Zr3V3C in Fd-3m, #227, Si dopant on a C site (Si_C), sublattice concentration 1/4 by r2SCAN meta-GGA => lattice constant a 12.38 Å, mean distance from the doped site to its 6 nearest neighbours 2.568 Å, change in volume per atom 4.158 %
(010)-oriented NbRh surface in P21/m, #11, t_film = 9.1 Å by DFT-LDA (remark: doubtful: it includes the strain energy of another functional's geometry) => surface energy 2.65 J/m2
ZrTa3Al2C2 in P3m1, #156 by r2SCAN meta-GGA => lattice constant a 3.123 Å, lattice constant c 14.12 Å, density 9.909 g/cm³, mean distance to the nearest neighbour 2.361 Å, shortest distance between two atoms 2.169 Å
Y3PdZn3Si2 in P31m, #157, neutral Si vacancy (V_Si), vs. pure elements, 27 atoms/cell by DFT (PBEsol) => formation energy 2.38 eV
(001)-oriented Fe2Pd7 surface in Fmmm, #69, t_film = 11.6 Å by HSE06 hybrid DFT (remark: doubtful: it includes the strain energy of another functional's geometry) => surface energy 1.64 J/m2
ScVO3 in R3c by r2SCAN meta-GGA => density of states within about 0.4 eV of the Fermi level 0.257 states/eV per atom, spin polarisation near the Fermi level 100 %, largest spin moment on one atom 1.836 μB, energy of mixing from V2O3 and Sc2O3 in the R-3c structure 17.52 meV/atom
PdPtGe in P63mc, #186 by PET-OMAD-S (machine-learned potential) => shear modulus (Hill average) 51.56 GPa, Young's modulus (Hill average) 140.2 GPa, elastic constant C11 273.6 GPa, elastic constant C12 176.9 GPa, elastic constant C13 130.9 GPa, elastic constant C33 164.1 GPa
ScZnSn in Pnma, (010) surface, 4.3 Å film by HSE06 hybrid DFT (remark: doubtful: it includes the strain energy of another functional's geometry) => surface energy 1.02 J/m2
MgBi2O6 in P42/mnm, (001) surface, 19.6 Å film by HSE06 hybrid DFT => mean distance to the nearest neighbour 2.053 Å, distance between the film's outermost nuclei 18.25 Å, shortest distance between two atoms 1.946 Å
NbSe2Cl2 in P-1, #2, sheet, 1L by DFT-LDA => electron affinity 4.34 eV
Ti2Mo2Rh in I4/mmm, (110) surface, 8.8 Å film by r2SCAN+SOC => work function 4.41 eV
(10-11)-oriented BaGa2Ge2 surface in P-3m1, #164, t_film = 6.7 Å by DFT (PBEsol) => density of states within about 0.2 eV of the Fermi level 0.136 states/eV per atom
(100)-oriented TaZn8 surface in I4/mmm, #139, t_film = 8.2 Å by DFT (PBEsol) => work function 4.23 eV
BaSc2Pt2 in I4/mmm, #139, neutral antisite Sc on the Pt sublattice (Sc_Pt), vs. pure elements, 25 atoms/cell by PET-MAD-S 1.6 (machine-learned potential) => formation energy 4.03 eV
LiZrRhPb in F-43m, (110) surface, 13.7 Å film by HSE06 hybrid DFT => theoretical smallest direct gap 0.256 eV
Nb2W2STe7 in P3m1, Sb substituting for S, 1 in 4 by rVV10 => density of states within about 0.4 eV of the Fermi level 0.564 states/eV per atom
ordered FrBr0.8I0.2 in Immm, #71 by HSE06 hybrid DFT => formation energy -1.84 eV/atom
NiTi in Pnma, #62, Nb dopant on a Ti site (Nb_Ti), sublattice concentration 1/16 by HSE06 hybrid DFT => density of states within about 0.4 eV of the Fermi level 0.571 states/eV per atom
Ti2NbCo6Pt3 in Pm, #6 by HSE06 hybrid DFT => density of states within about 0.4 eV of the Fermi level 0.446 states/eV per atom
La2Pd3Zn4Al in P-4m2, neutral Zn vacancy (site 2 of 3), 30-atom cell by DFT (PBEsol) => density of states within about 0.4 eV of the Fermi level 0.543 states/eV per atom
Ti2Pt in I4/mmm, #139 by PET-MAD-S 1.6 (machine-learned potential) => formation energy -0.76 eV/atom
IrNi4Zn5 in P4/mmm by PET-OMat-S (machine-learned potential) => elastic constant C44 100.9 GPa, Poisson's ratio (Hill average) 0.375
(100)-oriented Y3Sn7 surface in Cmmm, #65, t_film = 8.7 Å by MS0 (remark: doubtful: it includes the strain energy of another functional's geometry) => surface energy 0.86 J/m2
MnCu3Al4 in P4/mmm, (110) surface, 4.1 Å film by SevenNet-l3i5 (machine-learned potential) => surface energy 1.38 J/m2